| Formula | Space group | Case | observed | Functional | Remark | Result |
|---|---|---|---|---|---|---|
| perovskite calcium iridate | - | - | - | r2SCAN+DMFT at 600 K | - | magnetic ions' share of the states at the poorer edge of the gap by DMFT, taken as 0 if there is no gap or a wide band sets it 0.00 % |
| O10Sn3Ti2 | P-421m, No. 113 | (110) facet | - | DFT (r2SCAN) | - | ionization potential 7.74 eV |
| Sc4Te5Se | C2/m | - | - | DFT (r2SCAN) | - | volume 29.4 Å³ per atom |
| SrZnSnSe4 | Ama2 | - | SrZnSnSe4 (orthorhombic): band gap 2.14 eV | G0W0 with the Wannier-Mott model (from r2SCAN) | with the binding by the Wannier-Mott model | calculated optical gap by G0W0 and the Bethe-Salpeter equation 3.00 eV; energy of the lowest direct exciton by G0W0 and the Bethe-Salpeter equation 3.05 eV |
| Zr2Rh6B | Fm-3m | - | - | DFT (r2SCAN) | - | net magnetic moment 0.00 μB per atom |
| scandium pyrogermanate | Fd-3m, No. 227 | - | - | DFT (r2SCAN) | - | density 5.19 g/cm³; energy above competing phases -10 meV/atom; cohesive energy 5.99 eV/atom |
| B2CaRh3 | P6/mmm, No. 191 | (20-21) facet | - | DFT (r2SCAN) | - | work function 3.64 eV |
| CaCo5P3 | Cmcm | - | - | DFT (r2SCAN) | - | largest atomic moment 1.14 μB; magnetisation 0.00 T; size of the spin polarisation at Fermi level 0.00 %; lead of parallel spins over the best other order -6 meV per magnetic atom |
| PSbTi2 | P63/mmc, No. 194 | - | - | DFT (r2SCAN) | - | net magnetic moment 0.00 μB per atom |
| As7Cu9Mn3Nd2 | P-6, No. 174 | (11-21) facet | - | DFT (r2SCAN) | - | surface energy 0.94 J/m² |
| Co6Fe5Ge | Immm, No. 71 | - | - | DFT (r2SCAN) | - | formation energy -0.21 eV per atom |
| TiCuSi | Pnma | - | - | DFT (r2SCAN) | - | bulk modulus 161 GPa |
| B3Li5Na4O9 | C2/c, No. 15 | - | - | DFT (r2SCAN) | - | formation energy -2.31 eV per atom |
| hexagonal magnesium boron nitride | - | - | - | diffusion Monte Carlo on cohesion (with LDA's fixed nodes) | - | cohesive energy by diffusion Monte Carlo 4.65 eV per atom |
| rhodium diarsenide | P21/c, No. 14 | - | - | DFT (r2SCAN) | - | volume 17.5 Å³ per atom |
| MnW | Pm-3m, No. 221 | double counting: fixed, bands: pbesol, kelvin: 600 | - | PBEsol+DMFT at 600 K with a fixed double counting | - | magnetic ions' share of the states at the poorer edge of the gap by DMFT, taken as 0 if there is no gap or a wide band sets it 0.00 % |